First-principles data

Crystal & Theory & Remark & Hopping rate per path in the easiest direction at 25 °C [s⁻¹] & Hopping rate per path in the easiest direction at 100 °C [s⁻¹] & Hopping rate per path in the easiest direction at 250 °C [s⁻¹] & Hopping rate per path in the easiest direction at 400 °C [s⁻¹] \\
\hline
a single Ti adatom on W(110) under 1.5% of biaxial compression & transition-state theory on PBEsol with r2SCAN+rVV10's prefactor & not checked against measurements & 40000 & 1.5e+06 & 9.9e+07 & 9.9e+08 \\